Simulation summary

## Ta₂WTe₆ [C2/m, monoclinic]
r2SCAN+rVV10 results
plasma energy ħω_p: 1.55 eV
Fermi-surface rms average of vF: 3.14 ×10⁵ m/s
resistivity–mean free path product (ρλ): 68.3 ×10⁻¹⁶ Ω m²
ħω_p,min: 1.14 eV
largest principal plasma frequency: 2.11 eV
electrical resistivity times electron mean free path (ρ·λ) for transport along the best axis: 39.5 ×10⁻¹⁶ Ω m²

## Ti3CoZn2 [P4/mmm]
DFT (r2SCAN) results
plasma energy ħω_p: 2.45 eV
Fermi-surface rms average of vF: 2.60 ×10⁵ m/s
resistivity–mean free path product (ρλ): 24.8 ×10⁻¹⁶ Ω m²
ħω_p,min: 2.14 eV
largest principal plasma frequency: 2.59 eV
electrical resistivity times electron mean free path (ρ·λ) for transport along the best axis: 22.6 ×10⁻¹⁶ Ω m²